* amorphous InGaZnO4 of low density (4.75 g/cm³), In atom (neighbours O at 1.98, 2.03, 2.09 and 2.12 Å; nearest metal In at 3.22 Å; 5.45 Å from the defect) at an O vacancy (charge +1; the missing O was bonded to 2 In and 1 Zn; nearest metals In at 2.1 Å, Zn at 2.4 Å, Zn at 2.8 Å, Zn at 3.7 Å and Ga at 4.0 Å): HSE06 on r2SCAN geometries (remark: a learned potential made the glass; this form is never the stable one in HSE06) net s spin on the atom (in its PAW sphere) 0.001 electrons, net p spin on the atom (in its PAW sphere) 0.001 electrons, net d spin on the atom (in its PAW sphere) 0.001 electrons